Computed values

At the DFT-r2SCAN level, a Zn atom (bonded to 4 O; 2.50 Å from the defect) at interstitial H (charge +1; as a hydroxyl; nearest metals Zn at 2.3 Å, Zn at 2.5 Å, Zn at 2.5 Å, In at 2.6 Å and Zn at 2.7 Å) in non-crystalline In-Zn oxide of metal composition In:Zn = 1:2 (remark: not checked against measurements; a learned potential made the glass; without the cell's charged background, about 0.2 eV higher per unit of positive charge; with the core hole its sign may differ) shows an initial-state zinc 1s core-electron binding energy minus its mean value in the film without defects of 0.16 eV and a change in the atom's initial-state Zn 1s binding energy on introducing the defect of -0.24 eV.
At the DFT-r2SCAN level, a Zn atom (bonded to 4 O; 2.81 Å from the defect) at an O vacancy holding one H (charge +1; as H on metal; the missing O was bonded to 1 Ga and 3 Zn; nearest metals Zn at 1.9 Å, Ga at 2.0 Å, Zn at 2.0 Å, Zn at 2.4 Å and Zn at 3.1 Å) in amorphous Ga-Zn oxide (Ga:Zn = 1:5) (remark: not checked against measurements; a learned potential made the glass; without the cell's charged background, about 0.2 eV higher per unit of positive charge; with the core hole its sign may differ) shows an initial-state zinc 1s core-electron binding energy minus its mean value in the film without defects of 0.15 eV and a change in the atom's initial-state Zn 1s binding energy on introducing the defect of 0.07 eV.
According to DFT-r2SCAN, a Zn atom (bonded to 4 O; 3.72 Å from the defect) at an O vacancy with one H 3.7 Å away (charge -1; as H on metal; the missing O was bonded to 4 Zn; the metals nearest to the vacant site are Zn at 1.3 Å, Zn at 1.7 Å, Zn at 1.7 Å, Zn at 2.8 Å and In at 3.3 Å) in non-crystalline In-Zn oxide of metal composition In:Zn = 1:3 (remark: not checked against measurements; a learned potential made the glass; it may ionize in a larger cell; metals trap two of the electrons, and in HSE06 such forms are almost never as stable as charge +1; includes a lasting rearrangement of the glass; without the cell's charged background, about 0.2 eV higher per unit of positive charge; with the core hole its sign may differ) has an initial-state zinc 1s core-electron binding energy minus its mean value in the film without defects of -0.06 eV and a change in the atom's initial-state Zn 1s binding energy on introducing the defect of -0.05 eV.